Calculated properties

[HSE06 at r²SCAN's lattice] bixbyite Y₂O₃, N-N pair (N_O–N_O), charge +3, C1 symmetry: bond length N-N (at the defect) = 1.170 Å
[DFT (r2SCAN)] AlN, N-Y pair (Nᵢ–Y_Al), charge -1, Cs symmetry: bond length N-N (at the defect) = 1.489 Å, net spin moment = 0 μB